First-principles data

r2SCAN gives Ta substituting for Hf adjacent to interstitial H (Ta<sub>Hf</sub>–H<sub>i</sub>) in monoclinic ordered Hf<sub>0.5</sub>Zr<sub>0.5</sub>O<sub>2</sub> (Pc) (polar orthorhombic phase, Hf and Zr in alternate (001) planes, charge -2, C1 symmetry, local vibrational mode: the 3rd highest of 3) a mode kinetic energy fraction on the defect H of 0.88, a modal KE fraction (O neighbour, 2.23 Å from defect H) of 0.04 and a modal KE fraction (O neighbour, 2.21 Å from defect H) of 0.04.
r2SCAN predicts that a substitutional S impurity adjacent to interstitial O (S<sub>Si</sub>–O<sub>i</sub>) in diamond cubic Si (Fd-3m) (charge 0, Cs symmetry, local vibrational mode: the 2nd highest of 2, mostly of atoms other than the defect's O and S) has a fraction of the mode's kinetic energy on a Si atom 1.70 Å from the defect's O atom of 0.40, a fraction of the mode's kinetic energy on a Si atom 1.65 Å from the defect's O atom of 0.36 and a mode kinetic energy fraction on the defect O of 0.02.